Rb₂VO₂(AsO₄) (P1̄) | r²SCAN | formation enthalpy: -2.10 eV atom⁻¹
Sr₂BN₂Cl (Pnma) | r2SCAN+rVV10 | formation enthalpy: -1.76 eV atom⁻¹
NaTl (P6₃/mmc) | r²SCAN | formation enthalpy: -0.12 eV atom⁻¹ [experiment: NaTl (Fd-3m): formation enthalpy = -9 kcal/mol, or -0.195 eV/atom (298 K)]
NaSrSb (F-43m) | r2SCAN+rVV10 | formation enthalpy: -0.96 eV atom⁻¹
Co₆Ga₂Se₇S₂ (F222) | r²SCAN | formation enthalpy: -0.46 eV atom⁻¹
C₆H₉PN₂ (Cm) | r2SCAN+D4 | formation enthalpy: 0.03 eV atom⁻¹
NdRhIn₅ (P4/mmm) | r²SCAN | formation enthalpy: -0.58 eV atom⁻¹
FeBrF₂ (P4/nmm) | r2SCAN+rVV10 | formation enthalpy: -1.92 eV atom⁻¹
CaPtAu4 (P63mc) | r²SCAN | formation enthalpy: -0.41 eV atom⁻¹
Tl₂Hg₃S₄ (C2/c) | r2SCAN+rVV10 | formation enthalpy: -0.31 eV atom⁻¹
PbSe (Pm3̄m) | r2SCAN+rVV10 | formation enthalpy: -0.43 eV atom⁻¹ [experiment: PbSe (Fm-3m): formation enthalpy = -102.9 kJ/mol (298 K)]
LiBe₂O₂F (Cmc2₁) | HSE | formation enthalpy: -2.84 eV atom⁻¹